DFT results

Q: What does r²SCAN+SOC give for the (11-20) surface of Nb4InC2P (P-6m2, hexagonal) (6.4 Å film)?
A: The density of states within about 0.2 eV of the Fermi level is 0.588 states/eV per atom.

Task: estimate the HISS result for the (110) surface of Ca4YIn5 (P4/mmm, tetragonal) (8.0 Å film) (remark: doubtful).
Answer: density of states within about 0.2 eV of the Fermi level 0.599 states/eV per atom